First-principles data

Q: What does G0W0@ωB97X-D3(BJ)//ωB97X-D3(BJ) give for gaseous SiF3(NEtMe) (name: (ethylmethylamino)trifluorosilane) (remark: not checked against measurements)?
A: The negative of the energy of occupied level 15 relative to vacuum, counted from the highest, degenerate levels grouped is 20.8 eV, the negative of the energy of occupied level 16 relative to vacuum, counted from the highest, degenerate levels grouped is 22.6 eV, the negative of the energy of occupied level 17 relative to vacuum, counted from the highest, degenerate levels grouped is 24.6 eV, the negative of the energy of occupied level 18 relative to vacuum, counted from the highest, degenerate levels grouped is 28.6 eV, the negative of the energy of occupied level 19 relative to vacuum, counted from the highest, degenerate levels grouped is 37.5 eV and the negative of the energy of occupied level 20 relative to vacuum, counted from the highest, degenerate levels grouped is 38.3 eV.

Task: estimate the G0W0@ωB97X-D3(BJ)//ωB97X-D3(BJ) result for gaseous HNiPr2 (name: diisopropylamine) (remark: not checked against measurements).
Answer: negative of the energy of occupied level 15 relative to vacuum, counted from the highest, degenerate levels grouped 22.3 eV, negative of the energy of occupied level 16 relative to vacuum, counted from the highest, degenerate levels grouped 23.5 eV, negative of the energy of occupied level 17 relative to vacuum, counted from the highest, degenerate levels grouped 25.0 eV and negative of the energy of occupied level 18 relative to vacuum, counted from the highest, degenerate levels grouped 28.0 eV